Calculated properties

Within the RPA on formation and cohesion (on r²SCAN's orbitals), tetragonal Fe13Co3 [P4/mmm, #123] is found to have a cohesive energy E_coh from ACFDT-RPA of 4.22 eV atom⁻¹. Cu3Nb2O8 [P-1] was studied in r²SCAN+DMFT at 600 K, paramagnetic, where its equal-time local moment from DMFT equals 0.943 μ_B and its long-time local moment from DMFT equals 0.86 μ_B. Within r²SCAN+rVV10, the (110) surface of Ag2HgSnSe2S2 [C2] is found to have a surface energy γ of 0.42 J m⁻². tetragonal Ba2CuScO4 [P4/mmm, #123] was studied in DFT-r2SCAN, where its average volume per atom equals 17.0 Å^3/atom. orthorhombic InAl2N3 [Cmc2_1, #36] was studied in GW (G₀W₀@r²SCAN), where its calculated energy gap equals 3.96 eV. tetragonal Ti4WBi2 [I4/mcm, #140] was studied in DFT-r2SCAN, where its average volume per atom equals 21.1 Å^3/atom. SrS2 [I4/mcm] was studied in diffusion Monte Carlo on cohesion (with LDA's fixed nodes), where its DMC atomization energy per atom equals 4.14 eV atom⁻¹. Within DFT-r2SCAN, Sc6Te2Se [P-62m] is found to have an average volume per atom of 21.6 Å^3/atom. Within r²SCAN+rVV10, rhombohedral ScAlCO [R-3m, #166] is found to have a compression modulus of 188 GPa. The (010) surface of HgSnBi2 [Pmmn] was studied in r²SCAN+rVV10, where its surface energy γ equals 0.50 J m⁻². wurtzite-derived beryllium silicon nitride was studied in diffusion Monte Carlo on cohesion (with LDA's fixed nodes, against r²SCAN), where its ΔE_coh (DMC − DFT) equals -0.02 eV atom⁻¹. Within r²SCAN+DMFT at 600 K, paramagnetic, K2NiF4-type potassium tetrafluorocobaltate(II) (double counting: following, kelvin: 600) is found to have a max. long-lived local moment mz (DMFT, PM phase) of 2.93 μ_B and a largest instantaneous local magnetic moment along one axis from DMFT of 2.94 μ_B. trigonal Y3Cu2Ga [P-3m1, #164] was studied in DFT-r2SCAN, where its calculated energy gap equals 0.00 eV. cubic Sc6Rh7Al16 [Fm-3m, #225] was studied in PBEsol with the coupling to phonons, where its Sommerfeld coefficient equals 69.28 mJ/(mol K²). rock-salt sodium fluoride [Fm-3m, #225] was studied in r²SCAN+rVV10, where its magnetic moment per atom equals 0.00 μB per atom. Within DFT-r2SCAN, the (110) orthorhombic NaP5 surface [Pnma, #62] is found to have a surface energy γ of 0.45 J m⁻².